DFT-r2SCAN gives the Mg–H complex (Mg_Ti–H_i) in anatase TiO2 [I41/amd] (q = -1) (remark: such values missed their lab check, which had only other elements) an initial-state Ti 2p BE shift vs. the perfect crystal (avg. of 2 atoms, 2.5 Å from defect center) of -0.26 eV, an initial-state shift in Ti 2p core-electron binding energy (ΔCEBE) from its perfect-crystal value, for a single atom 3.7 Å from the defect center of -0.28 eV, an initial-state shift in Ti 2p core-electron binding energy (ΔCEBE) from its perfect-crystal value, for a single atom 4.3 Å from the defect center of -0.27 eV and an initial-state shift in Ti 2p core-electron binding energy (ΔCEBE) from its perfect-crystal value, for a single atom 4.5 Å from the defect center of -0.28 eV.